formula; symmetry; system; method; remark; result
SrCaS2; R-3m; holes; r2SCAN with spin–orbit coupling; -; "(S²σ/τ)_max at T = 300 K 9.8 ×10¹⁰ W/(m K² s); (S²σ/τ)_max at T = 600 K 32 ×10¹⁰ W/(m K² s); (S²σ/τ)_max at T = 900 K 57 ×10¹⁰ W/(m K² s)"
In2Se2S; C2/m; -; r2SCAN+rVV10; -; "vibrational free energy at 50 K 26 meV per atom; vibrational free energy at 100 K 21 meV per atom; vibrational free energy at 200 K -3 meV per atom; vibrational free energy at 298 K -38 meV per atom; vibrational free energy at 600 K -187 meV per atom; vibrational free energy at 1000 K -446 meV per atom"
BaMn2Bi2; I4/mmm; T = 300 K; r2SCAN+rVV10; -; "50% thermal conductivity accumulation frequency 36 cm⁻¹; 90% thermal conductivity accumulation frequency 82 cm⁻¹"
Sm2ThS5; Pnma; T = 300 K; DFT (r2SCAN); -; "50% thermal conductivity accumulation frequency 36 cm⁻¹; 90% thermal conductivity accumulation frequency 102 cm⁻¹"
Pd2B; Pnnm; -; DFT (r2SCAN); -; "ω_max 663 cm⁻¹; average phonon frequency 262 cm⁻¹; Debye temperature from the first moment of the phonon density of states 503 K; widest phononic band gap 190 cm⁻¹; zero-point energy 48.7 meV per atom; constant-volume specific heat (Cv, 298 K) 0.282 kJ/(kg K)"
As2TeSe2; R3m; -; HSE06 with spin–orbit coupling; -; "intrinsic Saa(600 K) -237 uV/K; intrinsic Saa(900 K) -171 uV/K; Seebeck tensor component Scc at 600 K without doping 317 uV/K; Seebeck tensor component Scc at 900 K without doping 175 uV/K"
Sr6TeSe5; C2/m; -; r2SCAN+rVV10; -; "1D u_rms(Sr) at 0 K 0.044 Å; 1D u_rms(Te) at 0 K 0.039 Å; 1D u_rms(Se) at 0 K 0.045 Å"
hexagonal LaBr3; P63/m; at 600 K; r2SCAN+rVV10; -; "intragranular κ_lat along the a axis (grain size 100 nm) 0.66 W/(m K); lattice thermal conductivity along the b axis within a single 100 nm grain 0.66 W/(m K); c-axis κph within one 100 nm crystallite 1.3 W/(m K)"
CrAsSe4; C2/m; -; r2SCAN+rVV10; -; "vibrational free energy at 50 K 28 meV per atom; vibrational free energy at 100 K 23 meV per atom; vibrational free energy at 200 K 2 meV per atom; vibrational free energy at 298 K -30 meV per atom; vibrational free energy at 600 K -172 meV per atom; vibrational free energy at 1000 K -420 meV per atom"
CdIn4Sb4Se; R3m; electrons; HSE06 with spin–orbit coupling; -; "Seebeck coefficient S at T = 300 K and doping concentration 1e+18 cm⁻³ -88 uV/K; Seebeck coefficient S at T = 300 K and doping concentration 1e+19 cm⁻³ -39 uV/K"
BeP2; C2/c; conduction electrons; HSE06 with spin–orbit coupling; -; "Seebeck coefficient S at T = 300 K and doping concentration 1e+18 cm⁻³ -527 uV/K; Seebeck coefficient S at T = 300 K and doping concentration 1e+19 cm⁻³ -331 uV/K; Seebeck coefficient S at T = 300 K and doping concentration 1e+20 cm⁻³ -149 uV/K; Seebeck coefficient S at T = 300 K and doping concentration 1e+21 cm⁻³ -50 uV/K"
ordered CuIn0.5Ga0.5Se2; I-42m; T = 300 K; DFT (r2SCAN); -; "phonon frequency at 50% of cumulative κ_lat (grain size 100 nm) 43 cm⁻¹; phonon frequency at 90% of cumulative κ_lat (grain size 100 nm) 98 cm⁻¹"
In2TeO6; P321; conduction electrons; r2SCAN with spin–orbit coupling; -; "Seebeck coefficient S at T = 600 K and doping concentration 1e+18 cm⁻³ -402 uV/K; Seebeck coefficient S at T = 600 K and doping concentration 1e+19 cm⁻³ -212 uV/K; Seebeck coefficient S at T = 600 K and doping concentration 1e+20 cm⁻³ -70 uV/K"
LaMg3Sb3; R-3; -; r2SCAN+rVV10; -; "1D u_rms(La) at 0 K 0.038 Å; 1D u_rms(Mg) at 0 K 0.061 Å; 1D u_rms(Sb) at 0 K 0.040 Å"
MoSi2-type Ti2Pd; I4/mmm; -; DFT (r2SCAN); -; "1D u_rms(Ti) at 298 K 0.069 Å; 1D u_rms(Pd) at 298 K 0.087 Å"
Cs2LiMnO4; Cmc21; -; r2SCAN+U; without LO-TO splitting; highest-frequency Γ mode without LO–TO splitting 842 cm⁻¹
ZnIn2Te4; I-4; -; DFT (r2SCAN); -; "refractive index for light polarized perpendicular to the c axis 2.966; refractive index for polarisation parallel to the c-axis 2.934"
LiAlB14; Imma; p-type carriers; r2SCAN with spin–orbit coupling; -; "Seebeck coefficient S at T = 900 K and doping concentration 1e+18 cm⁻³ 710 uV/K; Seebeck coefficient S at T = 900 K and doping concentration 1e+19 cm⁻³ 513 uV/K; Seebeck coefficient S at T = 900 K and doping concentration 1e+20 cm⁻³ 320 uV/K; Seebeck coefficient S at T = 900 K and doping concentration 1e+21 cm⁻³ 146 uV/K"
6H-ZnS; -; -; DFT (r2SCAN); -; "mh* (Fröhlich model) 0.86 m₀; Fröhlich-model mass m* of conduction electrons 0.20 m₀"
RbIO2F2; Pca21; -; DFT (r2SCAN); without LO-TO splitting; highest-frequency Γ mode without LO–TO splitting 853 cm⁻¹
LaPS; Pnma; -; r2SCAN with spin–orbit coupling; The undoped crystal's own electrons and holes change the coefficient by 10 μV/K or more up to 10¹⁹ per cm³ at 600 K and up to 10²⁰ at 900 K, and the second set's often at heavier doping and lower temperature too. Those values, of which some even have their sign reversed, hang on the gap, and on giving electrons and holes the same relaxation time. r2SCAN usually makes a gap too narrow. HSE06 gives these bands a gap of 0.73 eV; "intrinsic Seebeck coefficient at 300 K -611 uV/K; intrinsic Seebeck coefficient at 600 K -328 uV/K; intrinsic Seebeck coefficient at 900 K -246 uV/K"
Cu2HgSnTe3S; Cm; conduction electrons; r2SCAN with spin–orbit coupling; The undoped crystal's own electrons and holes change the coefficient by 10 μV/K or more up to 10¹⁹ per cm³ at 300 K, up to 10¹⁹ at 600 K and up to 10²⁰ at 900 K, and the second set's often at heavier doping and lower temperature too. Those values, of which some even have their sign reversed, hang on the overlap, and on giving electrons and holes the same relaxation time. r2SCAN can close a real gap. HSE06 gives these bands a gap of 0.25 eV; "Seebeck coefficient S at T = 300 K and doping concentration 1e+18 cm⁻³ 2 uV/K; Seebeck coefficient S at T = 300 K and doping concentration 1e+19 cm⁻³ -7 uV/K; Seebeck coefficient S at T = 300 K and doping concentration 1e+20 cm⁻³ -43 uV/K"
Ru2TiGe; Fm-3m; conduction electrons; r2SCAN with spin–orbit coupling; The undoped crystal's own electrons and holes change the coefficient by 10 μV/K or more up to 10¹⁹ per cm³ at 300 K, up to 10²⁰ at 600 K and up to 10²¹ at 900 K, and the second set's often at heavier doping and lower temperature too. Those values, of which some even have their sign reversed, hang on the gap, and on giving electrons and holes the same relaxation time. HSE06 gives these bands a gap of 0.69 eV; "(S²σ/τ)_max at T = 300 K 18 ×10¹⁰ W/(m K² s); (S²σ/τ)_max at T = 600 K 59 ×10¹⁰ W/(m K² s); (S²σ/τ)_max at T = 900 K 89 ×10¹⁰ W/(m K² s)"
Zn3Al2Te6; R3; -; DFT (r2SCAN); -; "NLO coefficient d_powder 22.7 pm/V; maximum second-order NLO coefficient d for co-polarized fundamental and SH waves 49.4 pm/V; Miller δ 0.087 pm/V"